With HSE06 on r²SCAN geometries, we obtain for an O atom (bonded to 3 In and 1 Ga; 2.73 Å from the defect) at interstitial H (charge +1; as a hydroxyl; nearest metals In at 2.6 Å, In at 2.6 Å, Zn at 2.8 Å, Ga at 3.0 Å and Ga at 3.0 Å) in low-density a-InGaZnO<sub>4</sub> model with ρ = 5.53 g·cm⁻³ (remark: such values missed their lab check; a learned potential made the glass) a ¹⁷O quadrupolar coupling constant C_Q of -2.44 MHz.

Calculations on a surface O atom (bonded to H and Si, and to Hf of the adsorbate; level with the adsorbate-free surface's top heavy atom) beside the adsorbed product of the step O-Hf(NEtMe)3* + H2 → O-HfH(NEtMe)2* + HNEtMe (earlier: Hf(NEtMe)4 binds at O-H and loses NEtMe as HNEtMe) on α-cristobalite SiO<sub>2</sub>(101) with 4.9 Q³ silanols/nm² (coverage 0.61 × 10¹⁴ cm⁻²) with r²SCAN ΔSCF on r²SCAN+rVV10 geometries (remark: its lab check passed, but had no case like this; the product may have lower forms) yield an O 1s core ionization energy (relative to the vacuum level of the surface with no adsorbate, calibrated using one experimental peak) of 538.95 eV, an O 1s binding energy shift relative to the substrate peak of 0.98 eV, a ΔBE_initial(O 1s) vs. substrate peak of 0.82 eV and a final-state relaxation term in BE(O 1s) − BE(substrate O 1s) of 0.16 eV.